Computed values

According to r2SCAN+SOC, Si-site Pt in α-iron disilicide (12.5% Pt doping) (remark: doubtful: the average over energy may be far from the value at the Fermi level itself, and can even change the other way) has a mean density of states in a window of roughly ±0.4 eV centred on E$_{F}$ of 0.431 states/eV per atom.

According to r2SCAN meta-GGA, a neutral Ca antisite on the Ru site in Ca$_{2}$RuZn$_{3}$ [R$\bar{3}$m, rhombohedral] (simulation box of 24 atoms) has a mean density of states in a window of roughly ±0.4 eV centred on E$_{F}$ of 0.529 states/eV per atom.

According to HSE06 hybrid DFT, Al-site Si (site 1 of 2) in RuNiCu$_{2}$Al$_{4}$ [Amm2, orthorhombic] (1/16 substitution) has a mean density of states in a window of roughly ±0.4 eV centred on E$_{F}$ of 0.245 states/eV per atom.

At the HSE06 hybrid DFT level, Hf-site Zr in HfNi$_{2}$Si$_{2}$ [P4/nmm, tetragonal] (1/8 substitution) (remark: doubtful: it relaxed to a cell whose proportions differ from the given one's by over 8%) shows a mean density of states in a window of roughly ±0.4 eV centred on E$_{F}$ of 0.304 states/eV per atom.

According to SCAN+rVV10, ZrMo$_{2}$N$_{3}$ [P6$_{3}$/mcm, hexagonal] has a mean density of states in a window of roughly ±0.4 eV centred on E$_{F}$ of 0.452 states/eV per atom.

At the r2SCAN meta-GGA level, VCrIr$_{6}$ [P$\bar{6}$m2, hexagonal] shows a mean density of states in a window of roughly ±0.4 eV centred on E$_{F}$ of 0.620 states/eV per atom.

At the r2SCAN+SOC level, a neutral Ru-on-W antisite (site 3 of 3) in Ta6W5Ru [Immm] (24-atom cell) shows a mean density of states in a window of roughly ±0.4 eV centred on E$_{F}$ of 0.479 states/eV per atom.

According to r2SCAN meta-GGA, Cu substituting for Fe in FeAlGe [P42/mmc] (1 in 8) has a mean density of states in a window of roughly ±0.4 eV centred on E$_{F}$ of 0.525 states/eV per atom.

According to HSE06 hybrid DFT, La$_{2}$Fe$_{4}$AsPN$_{2}$ [Amm2, orthorhombic] has a mean density of states in a window of roughly ±0.4 eV centred on E$_{F}$ of 0.177 states/eV per atom, a spin polarization near the Fermi level of -68.21 % and a maximum spin magnetic moment on a single atom of 3.250 μB.

According to DFT (PBEsol), Ca-site Hf in Ca$_{2}$Ni$_{3}$GaSi$_{4}$ [P$\bar{4}$m2, tetragonal] (1/8 substitution) has a mean density of states in a window of roughly ±0.4 eV centred on E$_{F}$ of 0.372 states/eV per atom.

According to DFT-LDA, BaBi$_{2}$As [C2/m, monoclinic] has a mean density of states in a window of roughly ±0.4 eV centred on E$_{F}$ of 0.288 states/eV per atom.

At the r2SCAN meta-GGA level, HfPdGa [P-62c] shows a mean density of states in a window of roughly ±0.4 eV centred on E$_{F}$ of 0.369 states/eV per atom.